Computed values

At the RPBE on r2SCAN geometries level, vacancy-mediated Sb diffusion in TiTaN<sub>2</sub> (I4<sub>1</sub>/amd, no. 141) (alloy with ordered site occupancy, diffusing atom at a N lattice site, forming a pair with a missing N atom) (remark: the same calculation in r2SCAN missed its lab check) shows an E<sub>a</sub> for diffusion at constant c<sub>v</sub> of 1.74 eV. According to r2SCAN-D4//rev-vdW-DF2, solid Gd(bipy)(C6H9O2)3 (C6H9O2 has SMILES CCC(=O)C=C(C)[O-]) (molecular solid, P21/c, 4 f.u. per primitive cell, assumed isostructural with the erbium analogue) (remark: the same calculation in rev-vdW-DF2 missed its lab check on differences between like compounds) has an electronic sublimation energy (no vibrational corrections) of 201.8 kJ/mol, a Δ<sub>sub</sub>H at 298 K (approximated by static Δ<sub>sub</sub>E − 2RT) of 196.9 kJ/mol and a D4 dispersion correction to the static sublimation energy of 117.0 kJ/mol. According to PW6B95-D3(BJ)//ωB97X-D3(BJ), gaseous Ni(Me-amd)(SiH3) (Me-amd: N,N'-dimethylacetamidinate) (remark: the singlet is spin-contaminated, so the true gap may be twice this) has a singlet energy relative to the triplet of 21.7 kJ/mol. According to HSE06 ΔSCF on r2SCAN geometries, the Cl–La complex (ClO–LaZr) in monoclinic ZrO<sub>2</sub> (charge +2, on the O site with 3 Zr at 2.05 to 2.16 Å, atom: Cl with 2 O at 1.81 to 2.05 Å, 3 Zr at 2.51 to 3.23 Å and 1 La at 2.85 Å, part of the defect) (remark: such values missed their lab check, which had only other elements) has a Cl 2p core-level shift with respect to Cl_O in the +1 charge state of 2.28 eV.